Task: estimate the PET-OMat-S (machine-learned potential) result for triclinic indium bismuth telluride (InBi2Te) in P-1.
Answer: bulk modulus 13 GPa

Task: estimate the BEEF-vdW result for Li2MgHgN2 in R3m.
Answer: shear modulus (Hill average) 48.68 GPa, Young's modulus (Hill average) 122.0 GPa, elastic constant C11 146.6 GPa, elastic constant C12 36.19 GPa, elastic constant C13 63.67 GPa and elastic constant C33 121.2 GPa

Q: What does r2SCAN give for trigonal strontium magnesium oxide (SrMg7O8) in P3m1?
A: The static dielectric constant is 6.2.

Task: estimate the rigid-ion Morse (force field) result for orthorhombic MgZnGeO4 in Imma.
Answer: shear modulus (Hill average) 78.11 GPa, Young's modulus (Hill average) 203.7 GPa, Poisson's ratio (Hill average) 0.304, longitudinal speed of sound in a polycrystal 7.322 km/s, transverse speed of sound in a polycrystal 3.886 km/s and elastic Debye temperature 592.7 K

Task: estimate the PBEsol result for WC-type MoN in P-6m2.
Answer: elastic Debye temperature 695.1 K

Task: estimate the PBEsol result for Ti2Au in I4/mcm.
Answer: volume 17.2 Å³ per atom

Q: What does optB88-vdW give for rhombohedral Sn2Si2Ge in R3m?
A: The density of states within about 0.2 eV of the Fermi level is 0.034 states/eV per atom.

Q: What does PBEsol give for trigonal barium hafnium zirconium oxide (Ba3HfZr2O9) in P-3m1 (+3.38% shear strain between [0001] and [11-20])?
A: The lowest optical phonon at the zone centre (negative if imaginary) is 68.48 cm⁻¹.

Q: What does LDA give for tetragonal GaHCl in I4/mmm?
A: The formation energy is -0.54 eV per atom.

Task: estimate the r²SCAN+D3(BJ) result for monoclinic Hf2TiSSe5 in Cm (at 6 GPa).
Answer: density of states within about 0.2 eV of the Fermi level 0.110 states/eV per atom

Task: estimate the BEEF-vdW result for cubic nickel silver antimonide (Ni2AgSb) in Fm-3m.
Answer: bulk modulus 117 GPa

Task: estimate the r2SCAN result for orthorhombic yttrium niobium oxide (YNbO4) in Cmc21 (on the lattice of LaNbO4) (remark: without LO-TO splitting).
Answer: highest zone-center phonon 840 cm⁻¹
In the lab, unstrained YNbO4 (M fergusonite (monoclinic), C2/c) shows a highest zone-centre phonon of 832 cm⁻¹ (Raman-active modes only, Raman spectroscopy).

Task: estimate the PBEsol result for monoclinic CuAgB2S2Se2 in C2.
Answer: volume 16.1 Å³ per atom

Q: What does r2SCAN give for tetragonal intermetallic Y4Ru3In in P4/mmm (on the lattice of Sc4Ru3In)?
A: The mean distance to the nearest neighbour is 2.815 Å and the mean distance from the Y site to its 13 nearest neighbours is 2.990 Å.

Task: estimate the PET-OMat-S (machine-learned potential) result for monoclinic SnGe3Se2Te2 in Cm.
Answer: formation energy -0.21 eV per atom

Q: What does r2SCAN give for V4N2AsSb in P-6m2?
A: The density is 7.144 g/cm³, the mean distance to the nearest neighbour is 2.196 Å, the lattice constant a is 3.132 Å, the lattice constant c is 11.72 Å and the mean distance from the V site to its 3 nearest neighbours is 2.045 Å.

Q: What does SCAN+rVV10 give for BaSrMg4Au2Ag2 in Amm2?
A: The volume is 24.2 Å³ per atom.

Task: estimate the PBEsol result for tetragonal PoAlGaS4 in I-4.
Answer: formation energy -0.65 eV per atom

Q: What does HSE06 give for orthorhombic SiC in Imm2 (+1.6% biaxial strain in the (100) plane, other dimensions held)?
A: The theoretical smallest direct gap is 2.666 eV.
In experiments on unstrained SiC (cubic, F-43m), the smallest direct gap is 6.0 eV (300 K).

Q: What does PBEsol give for rhombohedral cadmium mercury zinc sulfide (CdHg2Zn2S5) in R3m?
A: The theoretical band gap is 0.27 eV.

Q: What does r2SCAN give for monoclinic Mg3PI3 in Pm?
A: The lowest optical phonon at the zone centre (negative if imaginary) is 31.80 cm⁻¹, the mean electronic relative permittivity is 3.995 and the long-wavelength refractive index (mean over directions) is 1.999.

Q: What does HSE12s give for spinel Si3N4?
A: The theoretical band gap is 4.91 eV.
In experiments on it, the band gap is 4.8 eV (c (cubic)).

Q: What does HSE06 give for hexagonal lanthanum nickel germanide (La2Ni3Ge) in P-6m2 (+1% biaxial strain in the (0001) plane, other dimensions held)?
A: The lowest optical phonon at the zone centre (negative if imaginary) is 69.48 cm⁻¹.

Task: estimate the PBEsol result for Nb6VZn in I4/mmm.
Answer: density of states within about 0.2 eV of the Fermi level 1.204 states/eV per atom, shear modulus (Hill average) 39.33 GPa, Young's modulus (Hill average) 109.8 GPa, elastic constant C11 248.7 GPa, elastic constant C12 137.1 GPa and elastic constant C13 139.8 GPa